Simulation summary

r2SCAN+rVV10 gives the ligand transfer F* + SOCl2 → Cl* + SOFCl, which hands Cl to a top Ga atom (originally bonded to 3 F and 2 O) on fluorinated β-Ga2O3(010), with 11.6 F per nm² (1.37 nm² cell) (remark: the surface is metastable, as it has a lower form) a bond length of the newly formed Cl–Ga bond in the product state of 2.34 Å.